With PET-OMAD-S (machine-learned potential), we obtain for cubic InCu4Ca [#216] (at 6 GPa) a volume of 14.3 Å³ per atom.

With HSEsol, we obtain for monoclinic C4H2N2O4 [#14] (at 1.5 GPa) a calculated smallest direct gap of 3.700 eV.

With MACE-MPA-0 (machine-learned potential), we obtain for triclinic SnAgCl3 [#1] a volume of 34.1 Å³ per atom.

Calculations on tetragonal PtTa8 [#139] with rSCAN yield a density of states within about 0.2 eV of the Fermi level of 0.714 states/eV per atom.

With vdW-DF-cx, we obtain for orthorhombic AlZnSr6 [#47] (remark: doubtful: it includes the strain energy of another functional's geometry) an energy relative to the I4/mmm order of 5.571 meV/atom.

Calculations on monoclinic Ge6SnS3Se4 [#8] with LDA (remark: doubtful: it includes the strain energy of another functional's geometry) yield a formation energy of -0.39 eV per atom.

With PBEsol, we obtain for tetragonal FeMn3Y2Si4 [#115] a lattice constant a of 3.844 Å, a lattice constant c of 10.14 Å, a density of 5.662 g/cm³, a mean distance to the nearest neighbour of 2.453 Å, a shortest distance from Si to its first shell of neighbours of 2.306 Å and a longest distance from Si to its first shell of neighbours of 2.471 Å.

Calculations on rhombohedral Mo2PbAg2O8 [#166] with AM05 (remark: doubtful) yield a mean electron effective mass of 1.38 electron masses.